At the r²SCAN+rVV10 with HSE06 band edges level, a film of K2Se3(100) (Cmc2_1) on CdSnAs2(110) (I-42d) shows a VBM of K2Se3 relative to CdSnAs2 of -0.859 eV and a CBM of K2Se3 relative to CdSnAs2 of 0.434 eV.
According to r²SCAN+rVV10 with HSE06 band edges, P-4m2 CdZnTe2(100) [zincblende (110)] on P-3m1 BaMg2P2(0001), fit 3 has a VBM of CdZnTe2 relative to BaMg2P2 of 0.325 eV and a CBM of CdZnTe2 relative to BaMg2P2 of 0.0975 eV.